Simulation summary

formula & symmetry & method & result \\
\hline
Hf$_2$Ni$_2$GaSb & I$\bar{4}$2d, tetragonal & DFT-r2SCAN & EFG V$_{zz}$ (Hf) 5.44 ×10²¹ V/m²; electric field gradient asymmetry η at the hafnium nucleus 0.81; abs(C$_Q$) for Hf 443 MHz; highest Hf NQR frequency 88.3 MHz; EFG V$_{zz}$ (Ni) -3.06 ×10²¹ V/m²; electric field gradient asymmetry η at the nickel nucleus 0.98 \\
CaYPdGa & Amm2, orthorhombic & DFT-r2SCAN & EFG V$_{zz}$ (Ca) -0.45 ×10²¹ V/m²; electric field gradient asymmetry η at the calcium nucleus 0.22; abs(C$_Q$) for Ca 0.445 MHz; highest Ca NQR frequency 0.095 MHz; EFG V$_{zz}$ (Y) -1.53 ×10²¹ V/m²; electric field gradient asymmetry η at the yttrium nucleus 0.14 \\